| Crystal | Case | Theory | Remark | TS energy shift, covered minus clean surface, gas-referenced [eV] |
|---|---|---|---|---|
| elementary step *CH₃CH(CH₃)OH → *CH₃C(CH₃)OH + *H on Ru(0001) in the presence of 1.9 adsorbed MeCp per nm² | 1.59 nm² cell | RPBE//rev-vdW-DF2 | the clean surface's cell may differ in width | 0.37 |
| reaction Co(tmeda)Cl2* → Co(CH3N(CH2)CH2CH2N(CH3)CH3)Cl2* + H* on Si-terminated CoSi2(111) precovered with 6.1 I per nm² | 1.49 nm² cell, tmeda: tetramethylethylenediamine | RPBE//rev-vdW-DF2 | the layer rearranges into a higher form than its reference, and a lower one may exist; the search may have missed a lower arrangement of the layer; the barrier may be too low, as DFT didn't follow the whole path; the clean surface was searched harder than the layer; it binds differently on the clean surface | 2.62 |
| HCOOH(ads) → COOH(ads) + H(ads) on Ir(111) at a Cl precoverage of 7.8 nm⁻² | 1.03 nm² cell | RPBE//rev-vdW-DF2 | the layer rearranges into a higher form than its reference, and a lower one may exist; the search may have missed a lower arrangement of the layer; it binds differently on the clean surface | 0.72 |
| bond-breaking step CH₃CH₂OH* → CH₂CH₂OH* + hydrogen adatom on molybdenum (110) with a preadsorbed N(CH₃)₂ density of 4.5 nm⁻² | 1.12 nm² cell | r²SCAN+rVV10//rev-vdW-DF2 | the same calculation in rev-vdW-DF2 missed its lab check on clean surfaces' barriers; the layer rearranges into a higher form than its reference, and a lower one may exist; it binds differently on the clean surface | 1.07 |